Calculated properties

compound & space group & observed & method & formation energy [eV/atom] \\
\hline
indium antimonide & - & formation enthalpy = -30.5 kJ/mol, or -0.158 eV/atom (cubic, 298 K) & DFT-HSE06 & -0.23 \\
B1 lanthanum monotelluride & - & formation enthalpy = -279.2 kJ/mol (298 K, Knudsen effusion mass spectrometry) & optB88-vdW & -1.63 \\
TlBiTe2 & R-3m & - & PBE0 & -0.35 \\
LaRhO3 & Pnma & - & r2SCAN+D4 & -2.43 \\